Simulation summary

Compound; Symmetry; System; Functional; Remark; Result; observed
TiSn2SiO8; P3m1; at 1 GPa; DFT (PBEsol); doubtful; directionally averaged hole effective mass (harmonic mean) 3.053 mₑ; -
RuCoAl2; P4/mmm, no. 123; lattice parameters set to RuRhAl2 values; WC; -; "density of electronic states g(E) within roughly 0.2 eV on either side of the Fermi level 0.621 states/eV per atom; ⟨vF⟩ 3.944 10⁵ m/s; largest single-site spin moment (m_max) 0.000 Bohr magnetons"; -
tetragonal BaTiO3; P4mm; -; DFT (PBE); -; theoretical energy gap 1.9 eV; band gap 3.3 eV (perovskite, approximate)
MoSeS (molybdenum sulfide selenide); P-3m1, no. 164; -; r2SCAN+D3(BJ); -; heat of formation -0.9 eV/atom; -